Calculated properties

Crystal, Symmetry, Case, Functional, Result
ZrTe3, P21/m, -, rVV10, density of states within about 0.4 eV of the Fermi level 0.354 states/eV per atom
Hf6Nb2WIn3, Cmmm, -, optPBE-vdW, density of states within about 0.4 eV of the Fermi level 0.834 states/eV per atom
infinite-layer LaNiO2, -, -, GGA-PBEsol, density of states within about 0.4 eV of the Fermi level 0.326 states/eV per atom; largest spin moment on one atom 0.000 μB
Ca2La4Sn2CN, I4/mmm, -, SCAN+rVV10, density of states within about 0.4 eV of the Fermi level 0.313 states/eV per atom
TaV5Se4, Cmmm, -, LDA, density of states within about 0.4 eV of the Fermi level 0.868 states/eV per atom
W2TiMoSe8, Pmm2, under +1.5% shear between [010] and [100], LDA, density of states within about 0.4 eV of the Fermi level 0.355 states/eV per atom
HfZrGe2, Pm, -, r²SCAN, density of states within about 0.4 eV of the Fermi level 0.351 states/eV per atom; highest zone-centre vibration of the computed cell 264.3 cm⁻¹; energy of mixing from ZrGe and HfGe in the Cmcm structure 1.202 meV/atom
In2SnPb, F222, -, HISS, density of states within about 0.4 eV of the Fermi level 0.428 states/eV per atom; energy of mixing from InSn and InPb in the I41/amd structure 4.854 meV/atom
Ba2HgBiSb, P21/m, -, BLYP, density of states within about 0.4 eV of the Fermi level 0.298 states/eV per atom
ScZrGe2As2, P4mm, -, r²SCAN, density of states within about 0.4 eV of the Fermi level 0.492 states/eV per atom
CaLaMg4As4, C2/m, -, r²SCAN, density of states within about 0.4 eV of the Fermi level 0.255 states/eV per atom; energy of mixing from CaMg2As2 and LaMg2As2 in the P-3m1 structure 17.75 meV/atom
MnRhBi, F-43m, -, HSE06, density of states within about 0.4 eV of the Fermi level 0.533 states/eV per atom; spin polarisation near the Fermi level -5.34 %; largest spin moment on one atom 4.432 μB